Computed values

CsCuRhCl$_{6}$ (space group C2) was studied in HSE, where its calculated bandgap equals 2.42 eV. Within HSE, Gd$_{2}$O$_{2}$(SeO$_{4}$) (space group I$\bar{4}$2m) is found to have a calculated bandgap of 5.56 eV.